Computed values

pristine TiN(100) after an uptake of 5.6 H atoms nm⁻², recoil ejection of TiH from the surface, TiH kicked collectively along the outward normal, 4 Ti–N + 1 Ti–H bonds to the surface, Ti depth 2.19 Å below the top atom, cell area 0.71 nm², 0 K by r²SCAN molecular dynamics (remark: not checked against measurements) -> estimated outward kinetic energy Ek retained by TiH after ejection by a recoil of 8.847 eV 0.49 eV, estimated outward kinetic energy Ek retained by TiH after ejection by a recoil of 11.22 eV 2.90 eV